Relaxed structures from a DFT study of Sn on Ga's site at the perfect basal screw dislocation in GaN (P63mc)

They can include metastable forms and reference structures, such as a clean host or a free molecule. Learned potentials proposed many of the starting structures, and made any amorphous part.

The defect in the dipole's cell (Ga287N288Sn, charge +1), relaxed in r2SCAN:
576
Lattice="16.6421 -15.5336 1.5917 16.5744 15.5336 -1.592 0 0 12.7345" pbc="T T T"
N 23.269 7.448 -0.683
Ga 10.365 8.079 -0.627
N 12.207 7.45 -0.475
Ga 21.427 8.097 -0.514
N 21.437 10.046 -0.494
Ga 12.213 10.657 -0.485
N 21.428 4.877 -0.405
Ga 12.219 5.499 -0.417
N 17.739 7.458 -0.407
Ga 15.898 8.089 -0.398
N 15.902 10.04 -0.401
Ga 17.741 10.679 -0.396
N 15.904 4.865 -0.314
Ga 17.738 5.509 -0.323
N 17.738 12.629 -0.322
Ga 15.902 13.261 -0.296
N 12.204 2.264 -0.184
Ga 21.384 2.928 -0.245
N 17.721 2.274 -0.136
Ga 15.888 2.915 -0.145
N 15.926 -0.317 0.137
Ga 17.752 0.328 0.112
N 21.44 -0.321 0.201
Ga 12.24 0.32 0.181
N 3.863 2.275 0.208
Ga 29.795 2.918 0.227
N 17.767 -2.903 0.324
Ga 15.928 -2.266 0.299
Ga 23.24 0.343 0.273
N 12.245 -2.915 0.39
Ga 21.456 -2.276 0.419
N 10.429 -0.322 0.378
N 25.965 2.199 0.433
Ga 10.413 -2.263 0.533
N 23.294 -2.898 0.631
Ga 7.611 2.904 0.561
N 7.613 4.854 0.611
N 10.404 -5.494 0.655
Ga 23.305 -4.856 0.657
Ga 26.029 5.527 0.673
N 27.012 -5.499 0.94
Ga 6.699 -4.84 0.941
Ga 24.194 8.101 0.889
N 6.691 -2.889 0.966
N 24.215 4.854 0.99
Ga 9.443 5.489 0.965
N 9.43 7.443 0.951
Ga 27.029 -2.296 1.068
Ga 24.17 2.908 1.069
N 20.501 7.462 1.092
Ga 13.136 8.082 1.125
N 13.14 10.031 1.112
Ga 20.505 10.682 1.115
N 28.86 -2.927 1.206
Ga 4.855 -2.268 1.176
N 27.043 -0.346 1.223
N 9.393 2.249 1.244
N 13.147 4.86 1.199
Ga 20.496 5.516 1.19
N 14.976 7.452 1.193
Ga 18.66 8.096 1.178
N 18.666 10.045 1.187
Ga 14.978 10.671 1.192
Ga 6.646 0.352 1.318
N 18.663 4.872 1.274
Ga 14.981 5.502 1.265
N 14.978 12.622 1.279
Ga 18.662 13.267 1.279
N 4.839 -0.318 1.391
Ga 28.853 0.306 1.412
N 20.466 2.274 1.387
Ga 13.134 2.913 1.398
Ga 18.639 2.922 1.434
N 32.541 -0.322 1.458
Ga 1.155 0.325 1.482
N 14.967 2.271 1.461
N 15.024 -13.269 1.729
N 18.683 -0.316 1.73
Ga 14.998 0.323 1.711
Ga 20.503 0.337 1.745
Ga 18.686 -12.612 1.752
N 13.175 -0.321 1.788
N 28.807 2.262 1.77
Ga 4.797 2.926 1.84
N 18.698 -10.662 1.912
Ga 15.029 -10.025 1.924
N 15.007 -2.907 1.907
Ga 18.688 -2.267 1.908
N 13.183 -10.673 1.988
Ga 20.536 -10.021 1.999
N 15.008 -8.079 1.994
Ga 18.695 -7.438 2.009
N 18.696 -5.488 1.999
Ga 15.01 -4.854 1.994
N 20.527 -2.903 2.012
Ga 13.17 -2.268 1.955
N 24.296 -0.314 2.014
Ga 9.446 0.322 1.961
N 6.591 2.243 2.025
Ga 26.988 2.914 2.004
N 20.533 -8.073 2.095
Ga 13.173 -7.434 2.067
N 13.171 -5.493 2.077
Ga 20.536 -4.856 2.072
N 9.461 -8.074 2.242
N 9.463 -2.902 2.167
Ga 24.246 -2.265 2.23
N 26.995 4.854 2.191
Ga 6.664 5.488 2.193
Ga 24.235 -7.453 2.302
N 24.241 -5.496 2.27
Ga 9.472 -4.848 2.261
N 7.633 -5.486 2.511
Ga 26.078 -4.867 2.521
Ga 7.641 -2.251 2.548
N 23.268 7.448 2.501
N 26.068 -2.913 2.613
N 10.388 4.851 2.597
Ga 23.262 5.499 2.597
Ga 10.366 8.079 2.557
N 12.207 7.449 2.709
Ga 21.428 8.097 2.67
N 21.437 10.046 2.69
Ga 12.212 10.662 2.696
N 3.924 -2.901 2.767
Ga 29.784 -2.279 2.824
N 7.688 -0.31 2.759
Ga 26.05 0.304 2.82
N 23.192 2.244 2.76
Ga 10.377 2.908 2.833
N 21.427 4.877 2.78
Ga 12.219 5.498 2.767
N 17.739 7.458 2.777
Ga 15.898 8.09 2.785
N 15.902 10.04 2.782
Ga 17.74 10.679 2.788
Ga 21.39 2.928 2.941
N 15.904 4.865 2.87
Ga 17.738 5.509 2.86
N 17.737 12.63 2.862
Ga 15.9 13.263 2.886
N 2.081 -0.317 3.048
N 29.786 -0.325 2.986
Ga 3.905 0.34 3.032
N 12.203 2.264 3
N 17.721 2.274 3.047
Ga 15.889 2.915 3.038
Ga 31.614 0.318 3.065
N 17.766 -13.261 3.324
Ga 15.944 -12.619 3.339
N 15.926 -0.317 3.32
Ga 17.752 0.328 3.296
N 21.445 -0.32 3.385
Ga 12.24 0.32 3.365
N 3.864 2.275 3.393
Ga 29.752 2.912 3.382
N 15.94 -10.67 3.501
Ga 17.779 -10.024 3.511
N 17.766 -2.903 3.508
Ga 15.928 -2.266 3.483
Ga 23.249 0.343 3.456
N 25.993 2.24 3.549
N 21.463 -10.657 3.592
Ga 12.257 -10.025 3.609
N 17.771 -8.075 3.594
Ga 15.934 -7.439 3.586
N 15.932 -5.492 3.587
Ga 17.772 -4.853 3.582
N 12.245 -2.914 3.574
Ga 21.458 -2.274 3.602
N 10.429 -0.322 3.562
N 12.239 -8.081 3.66
Ga 21.465 -7.443 3.702
N 21.468 -5.49 3.68
Ga 12.245 -4.857 3.675
Ga 10.413 -2.264 3.717
Ga 7.611 2.904 3.745
Ga 10.401 -7.436 3.821
N 10.404 -5.492 3.84
Ga 23.307 -4.853 3.839
N 23.297 -2.894 3.811
N 7.613 4.854 3.795
Ga 26.046 5.499 3.83
N 23.301 -8.091 3.872
N 27.014 -5.501 4.124
Ga 6.699 -4.841 4.126
Ga 9.443 5.489 4.149
N 9.43 7.443 4.135
Ga 24.2 8.093 4.072
N 6.692 -2.89 4.15
Ga 27.023 -2.279 4.244
Ga 24.207 2.905 4.229
N 24.219 4.853 4.172
N 20.501 7.462 4.276
Ga 13.135 8.083 4.308
N 13.14 10.033 4.293
Ga 20.505 10.682 4.299
N 28.856 -2.921 4.386
Ga 4.856 -2.268 4.36
N 27.041 -0.331 4.395
N 9.393 2.249 4.427
N 13.146 4.86 4.382
Ga 14.98 5.502 4.448
Ga 20.496 5.515 4.373
N 14.976 7.453 4.377
Ga 18.66 8.096 4.362
N 18.666 10.045 4.37
Ga 14.978 10.672 4.375
Ga 6.647 0.352 4.502
N 18.663 4.872 4.458
N 14.977 12.623 4.462
Ga 18.662 13.267 4.461
N 4.84 -0.318 4.575
N 32.539 -0.32 4.638
Ga 28.852 0.311 4.593
N 14.966 2.271 4.644
N 20.464 2.273 4.569
Ga 13.133 2.913 4.582
Ga 18.639 2.922 4.617
Ga 1.153 0.327 4.664
N 15.004 -13.265 4.906
Ga 18.687 -12.612 4.938
N 18.683 -0.317 4.913
Ga 14.998 0.323 4.894
Ga 20.504 0.337 4.927
N 13.174 -0.321 4.972
N 28.811 2.26 4.957
Ga 4.798 2.927 5.024
N 18.699 -10.662 5.096
Ga 15.019 -10.029 5.106
N 15.007 -2.908 5.09
Ga 13.17 -2.268 5.139
Ga 18.689 -2.267 5.091
Ga 9.446 0.322 5.145
Ga 26.987 2.907 5.129
N 13.18 -10.676 5.171
Ga 20.537 -10.021 5.183
N 15.008 -8.081 5.177
Ga 13.17 -7.443 5.247
Ga 18.695 -7.438 5.193
N 18.696 -5.489 5.183
Ga 15.009 -4.856 5.178
N 20.528 -2.903 5.194
N 24.296 -0.315 5.197
N 6.592 2.243 5.209
N 20.533 -8.072 5.279
N 13.171 -5.498 5.26
Ga 20.536 -4.856 5.255
N 9.464 -8.088 5.422
Ga 9.471 -4.849 5.445
N 9.463 -2.903 5.351
Ga 24.246 -2.263 5.412
N 26.997 4.849 5.372
Ga 6.664 5.489 5.376
Ga 24.235 -7.452 5.484
N 24.242 -5.495 5.452
N 7.635 -5.49 5.694
Ga 26.079 -4.863 5.702
Ga 7.641 -2.252 5.732
N 23.269 7.445 5.685
Ga 10.366 8.08 5.741
N 26.07 -2.909 5.793
N 10.388 4.852 5.781
Ga 23.266 5.494 5.773
N 7.688 -0.31 5.943
N 23.193 2.241 5.934
N 12.207 7.45 5.893
Ga 21.43 8.095 5.853
N 21.437 10.046 5.874
Ga 12.212 10.662 5.878
N 3.924 -2.901 5.951
Ga 29.783 -2.279 6.003
Ga 26.052 0.308 5.988
Ga 10.378 2.908 6.017
N 21.428 4.876 5.963
Ga 12.219 5.499 5.95
Ga 17.737 5.509 6.043
N 17.738 7.458 5.96
Ga 15.898 8.09 5.968
N 15.902 10.04 5.965
Ga 17.741 10.679 5.971
N 17.738 12.63 6.045
Ga 21.393 2.927 6.12
N 15.903 4.865 6.054
Ga 15.901 13.261 6.068
N 2.081 -0.316 6.23
N 29.787 -0.326 6.168
Ga 3.906 0.34 6.215
Ga 31.615 0.318 6.246
N 12.204 2.264 6.184
N 17.718 2.273 6.229
Ga 15.887 2.916 6.221
N 17.76 -13.26 6.505
Ga 15.932 -12.619 6.514
N 15.926 -0.318 6.503
Ga 12.24 0.32 6.548
Ga 17.752 0.327 6.478
N 21.444 -0.322 6.568
Ga 23.246 0.345 6.632
N 3.864 2.275 6.575
Ga 29.752 2.911 6.553
N 15.938 -10.67 6.683
Ga 17.776 -10.025 6.693
N 17.766 -2.904 6.691
Ga 15.927 -2.267 6.666
N 10.43 -0.322 6.746
N 25.992 2.243 6.706
N 21.464 -10.656 6.776
Ga 12.255 -10.031 6.789
N 12.239 -8.084 6.845
N 17.77 -8.076 6.777
Ga 15.932 -7.441 6.768
N 15.932 -5.493 6.771
Ga 17.771 -4.854 6.766
N 12.245 -2.916 6.757
Ga 21.458 -2.275 6.785
Ga 21.465 -7.444 6.885
N 21.468 -5.49 6.863
Ga 12.244 -4.861 6.857
Ga 10.413 -2.264 6.901
Ga 7.611 2.904 6.929
Ga 10.4 -7.444 6.999
N 10.404 -5.497 7.023
Ga 23.307 -4.854 7.021
N 23.296 -2.897 6.993
N 7.613 4.854 6.978
Ga 26.048 5.497 6.999
N 23.302 -8.09 7.055
N 27.013 -5.499 7.307
Ga 6.7 -4.844 7.308
N 6.692 -2.891 7.334
Ga 9.444 5.489 7.332
N 9.431 7.444 7.319
Ga 24.2 8.092 7.253
Ga 27.023 -2.281 7.421
Ga 24.206 2.905 7.397
N 24.221 4.852 7.355
Ga 4.856 -2.269 7.543
N 20.501 7.461 7.459
Ga 13.135 8.084 7.492
Ga 18.66 8.096 7.545
N 13.139 10.035 7.477
Ga 20.505 10.681 7.481
N 28.855 -2.922 7.568
N 27.041 -0.331 7.572
N 9.393 2.249 7.611
N 13.146 4.86 7.566
N 18.662 4.872 7.641
Ga 14.98 5.502 7.632
Ga 20.494 5.515 7.554
N 14.975 7.453 7.56
N 18.666 10.045 7.554
Ga 14.979 10.67 7.559
N 14.98 12.621 7.645
Ga 18.662 13.267 7.645
Ga 6.646 0.352 7.685
N 20.457 2.271 7.746
N 4.839 -0.319 7.758
N 32.542 -0.321 7.819
Ga 1.156 0.326 7.846
Ga 28.854 0.307 7.771
N 14.966 2.271 7.828
Ga 13.133 2.913 7.766
Ga 18.634 2.922 7.798
N 15.005 -13.266 8.09
Ga 18.686 -12.612 8.117
N 18.682 -0.318 8.096
Ga 14.998 0.323 8.078
Ga 20.501 0.335 8.108
N 28.814 2.258 8.14
N 13.175 -0.321 8.155
Ga 4.797 2.927 8.207
N 18.698 -10.662 8.279
Ga 15.018 -10.029 8.288
N 15.007 -2.909 8.274
Ga 13.17 -2.268 8.322
Ga 18.688 -2.268 8.274
Ga 9.445 0.322 8.328
Ga 26.992 2.909 8.256
N 13.18 -10.677 8.357
Ga 20.536 -10.021 8.366
N 15.008 -8.081 8.36
Ga 13.17 -7.443 8.428
Ga 18.695 -7.439 8.375
N 13.171 -5.498 8.443
N 18.696 -5.489 8.366
Ga 15.009 -4.856 8.361
Ga 20.536 -4.857 8.438
N 20.527 -2.904 8.377
N 24.292 -0.322 8.382
N 6.591 2.243 8.392
N 20.533 -8.073 8.462
N 9.463 -2.903 8.534
N 9.465 -8.09 8.606
N 24.242 -5.493 8.635
Ga 9.471 -4.849 8.626
Ga 24.243 -2.271 8.594
N 26.996 4.845 8.556
Ga 6.664 5.489 8.56
Ga 24.236 -7.451 8.668
N 7.635 -5.491 8.878
Ga 26.08 -4.862 8.886
Ga 7.641 -2.252 8.915
Ga 23.26 5.496 8.949
N 23.268 7.445 8.868
Ga 10.366 8.08 8.924
N 26.071 -2.905 8.976
N 10.388 4.852 8.964
Ga 21.428 8.096 9.036
N 3.924 -2.901 9.134
N 7.688 -0.31 9.126
N 23.17 2.232 9.106
N 21.426 4.875 9.146
Ga 12.219 5.499 9.134
N 12.206 7.451 9.076
N 17.739 7.458 9.144
N 15.903 10.04 9.149
N 21.437 10.046 9.057
Ga 12.212 10.663 9.063
Ga 29.786 -2.287 9.182
Ga 26.045 0.278 9.157
Ga 10.378 2.908 9.2
N 15.904 4.865 9.237
Ga 17.737 5.509 9.227
Ga 15.898 8.089 9.152
Ga 17.741 10.679 9.154
N 17.738 12.63 9.229
N 29.794 -0.332 9.344
Ga 21.374 2.925 9.297
Ga 15.901 13.26 9.253
N 2.08 -0.316 9.414
Ga 3.905 0.34 9.398
Ga 31.623 0.314 9.427
N 12.204 2.264 9.367
N 17.72 2.274 9.414
Ga 15.888 2.915 9.405
N 17.765 -13.261 9.687
Ga 15.941 -12.619 9.69
N 15.926 -0.318 9.687
Ga 12.24 0.319 9.732
Ga 17.752 0.327 9.662
Ga 29.785 2.916 9.711
Ga 15.928 -2.266 9.85
N 21.439 -0.325 9.752
Ga 23.239 0.337 9.812
N 25.938 2.233 9.823
N 3.863 2.275 9.759
N 15.939 -10.67 9.865
Ga 17.778 -10.024 9.876
Ga 17.772 -4.854 9.949
N 12.245 -2.914 9.94
N 17.767 -2.904 9.874
N 10.429 -0.322 9.929
N 21.463 -10.656 9.959
Ga 12.255 -10.027 9.968
N 12.239 -8.082 10.029
N 17.771 -8.076 9.96
Ga 15.933 -7.44 9.951
N 15.932 -5.492 9.954
N 21.467 -5.491 10.047
Ga 12.245 -4.857 10.039
Ga 21.455 -2.278 9.969
Ga 21.464 -7.444 10.068
Ga 10.413 -2.264 10.084
Ga 7.611 2.904 10.112
N 23.302 -8.089 10.239
Ga 10.402 -7.436 10.176
N 10.405 -5.492 10.205
Ga 23.305 -4.857 10.205
N 23.294 -2.899 10.176
N 7.613 4.854 10.162
Ga 26.03 5.532 10.158
Ga 24.193 8.1 10.437
N 27.013 -5.498 10.491
Ga 6.7 -4.842 10.49
N 6.691 -2.89 10.517
N 24.22 4.852 10.539
Ga 9.443 5.489 10.516
N 9.43 7.444 10.502
Ga 27.022 -2.282 10.607
Ga 24.127 2.912 10.579
N 20.501 7.462 10.643
Ga 4.855 -2.268 10.726
N 13.146 4.86 10.75
Ga 20.495 5.515 10.739
N 14.976 7.453 10.744
Ga 13.135 8.083 10.675
Ga 18.66 8.096 10.729
N 13.14 10.034 10.66
N 18.666 10.045 10.738
Ga 14.98 10.669 10.743
Ga 20.505 10.682 10.665
N 28.856 -2.916 10.753
N 27.039 -0.313 10.764
N 9.393 2.25 10.794
N 18.663 4.871 10.825
Ga 14.981 5.502 10.816
N 14.98 12.621 10.83
Ga 18.662 13.267 10.829
N 4.839 -0.318 10.942
Ga 6.646 0.352 10.869
N 20.462 2.273 10.936
Ga 13.134 2.913 10.949
N 32.54 -0.321 11.006
Ga 1.155 0.326 11.031
Ga 28.878 0.262 10.953
N 14.967 2.271 11.012
Ga 18.636 2.922 10.984
N 15.021 -13.268 11.269
Ga 18.686 -12.612 11.302
N 13.175 -0.321 11.339
N 18.681 -0.317 11.28
Ga 14.998 0.323 11.262
Ga 20.501 0.336 11.294
N 28.905 2.228 11.323
Ga 4.797 2.927 11.391
N 13.181 -10.677 11.538
N 18.698 -10.662 11.462
Ga 15.025 -10.026 11.47
Ga 20.536 -10.021 11.549
N 15.008 -8.08 11.544
Ga 15.011 -4.854 11.544
N 15.008 -2.907 11.458
Ga 13.17 -2.268 11.506
Ga 18.688 -2.268 11.459
Ga 9.445 0.322 11.512
Sn 26.975 2.888 11.496
N 20.533 -8.073 11.646
Ga 13.173 -7.433 11.607
Ga 18.695 -7.439 11.559
N 13.171 -5.492 11.626
N 18.696 -5.489 11.55
Ga 20.536 -4.857 11.623
N 20.527 -2.904 11.562
N 24.287 -0.327 11.574
N 6.591 2.244 11.576
N 9.463 -2.903 11.718
N 26.995 4.936 11.741
Ga 6.664 5.489 11.743
N 9.461 -8.072 11.785
N 24.242 -5.493 11.82
Ga 9.472 -4.849 11.81
Ga 24.236 -2.278 11.78
Ga 24.235 -7.451 11.852
N 7.633 -5.486 12.061
Ga 26.08 -4.863 12.07
Ga 7.641 -2.251 12.098
N 10.388 4.852 12.148
Ga 23.262 5.5 12.144
N 26.071 -2.904 12.161
N 3.924 -2.901 12.318
N 7.688 -0.309 12.31
N 23.192 2.247 12.309
Ga 29.787 -2.289 12.377
Ga 26.027 0.216 12.391
Ga 10.378 2.908 12.384
N 29.791 -0.334 12.544
N 2.08 -0.317 12.598
Ga 3.905 0.34 12.582
Ga 31.621 0.312 12.617
N 17.764 -13.261 12.872
Ga 15.94 -12.618 12.88
N 15.938 -10.67 13.05
N 21.463 -10.657 13.143
Ga 17.779 -10.024 13.06
N 17.77 -8.076 13.144
Ga 15.933 -7.439 13.135
N 15.932 -5.491 13.138
Ga 17.772 -4.853 13.133
Ga 12.292 -9.996 13.154
N 12.244 -8.067 13.211
N 21.467 -5.491 13.231
Ga 12.245 -4.858 13.224
Ga 21.464 -7.444 13.252
N 23.301 -8.09 13.422
Ga 10.399 -7.438 13.367
